Simulation summary

Q: What does DFT-PBEsol give for an As substitutional on N (site 1 of 3) in In₂Al₂N₃P (Pm) (1 out of 12)?
A: The N(E) within ~0.4 eV of E_F is 0.048 states/eV per atom.

Task: estimate the DFT-PBEsol result for intermetallic VFeCoGa (F-43m).
Answer: N(E) within ~0.4 eV of E_F 0.864 states/eV per atom, spin polarisation in the vicinity of the Fermi level 43.56 % and largest local spin magnetic moment μ_spin 0.563 μ_B